Computed values

With r2SCAN ΔSCF, we obtain for Mg at the Zr position next to Cl at the O position in monoclinic ZrO2 (charge +3, on the O site with 3 Zr at 2.05 to 2.16 Å, atom: Cl with 2 O at 1.64 to 1.65 Å, 1 Mg at 2.44 Å and 4 Zr at 2.82 to 3.16 Å, part of the defect) (remark: such values missed their lab check, which had only other elements) a core-level Cl 2p binding-energy shift (relative to Cl on O's site at charge +1) of 4.42 eV, an initial-state part of the Cl 2p shift (relative to Cl on O's site at charge +1) of 4.89 eV and a final-state (screening) part of the Cl 2p shift (relative to Cl on O's site at charge +1) of -0.47 eV.